HfTiS3Se [Cm], sheared by +5.4% between the [001] and [010] axes
functional: evGW@r²SCAN
calculated bandgap energy: 1.22 eV

Ag2SrO2 [P-3m1]
functional: r²SCAN
calculated bandgap energy: 0.00 eV

CI4 [I-42m]
functional: B3LYP
calculated bandgap energy: 2.39 eV

Zr2TiCo2Si3 [Cmc21]
functional: HSE06
calculated bandgap energy: 0.00 eV

VPd6Au2 [C2/m]
functional: HSE12s
calculated bandgap energy: 0.00 eV

SnTa3Se6Te2 [P3m1], at 4.5 GPa
functional: r²SCAN+rVV10
calculated bandgap energy: 0.00 eV

Hf3Ti3CoSeS [P-6], (0001) in-plane biaxial strain of +0.8%
functional: HSE06
calculated bandgap energy: 0.00 eV

Y3PdIn5 [P-62m], -0.75% uniaxial deformation along [1-100]
functional: r²SCAN
calculated bandgap energy: 0.00 eV

La2NiSb [Pnma], +2% uniaxial deformation along [001], cell otherwise fixed
functional: HSEsol
calculated bandgap energy: 0.00 eV

NiPd2Sn4 [Cm]
functional: HSE06
calculated bandgap energy: 0.00 eV

HfZrIn6 [P4/nmm]
functional: SOGGA
calculated bandgap energy: 0.00 eV

Ni3HgAl2 [P4/mmm], in the unit cell of Ni3ZnAl2
functional: PBEsol
calculated bandgap energy: 0.00 eV